Calculated properties

compound; space group; theory; remark; energy of mixing from GeSe and GeS in the Pnma structure [meV/atom]
Ge4Se3S; Pm; r2SCAN-L; doubtful: it includes the strain energy of another functional's geometry; 5.845